Calculated properties

[rVV10] hexagonal TaTe2 (tantalum ditelluride) (space group P-6m2, hexagonal): density of states within about 0.4 eV of the Fermi level = 0.752 states/eV per atom
[PBEsol] cubic CrMoNbTa (space group F-43m, cubic): density of states within about 0.4 eV of the Fermi level = 0.894 states/eV per atom
[PBEsol] BaAu2InBi (space group I-4m2): density of states within about 0.4 eV of the Fermi level = 0.466 states/eV per atom
[PBEsol] triclinic Ir7SbSi10 (space group P1, triclinic), dopants on mutually distant sites (remark: doubtful: the cells may differ in a second way, such as a distortion that only some of them made, so their differences needn't come from the stated change): density of states within about 0.4 eV of the Fermi level = 0.245 states/eV per atom
[HSE06] tetragonal In2Pd9Sb (space group P4/mmm, tetragonal): density of states within about 0.4 eV of the Fermi level = 0.364 states/eV per atom
[mBEEF] trigonal W3V8Hf (space group P3m1, trigonal), neutral tungsten vacancy (next to 3 Hf, 12 V and 1 W), 36 atoms per supercell: density of states within about 0.4 eV of the Fermi level = 0.973 states/eV per atom
[r²SCAN] tetragonal Ni2HfSi2 (space group I4/mmm, tetragonal), palladium substitutional on silicon, dopant: Pd, 5.56%: density of states within about 0.4 eV of the Fermi level = 0.557 states/eV per atom
[HSE06] tetragonal Al4NiPtIr2 (space group P4mm, tetragonal), ruthenium substitutional on iridium (8-fold site), 1/8 substitution: density of states within about 0.4 eV of the Fermi level = 0.196 states/eV per atom